K1 Li1 Nb2 O6 (space group R3) / r²SCAN (remark: doubtful: the cell and its end members may not have kept one structure) / enthalpy of mixing ΔH_mix from the R3c end members LiNbO3 and KNbO3 57.15 meV per atom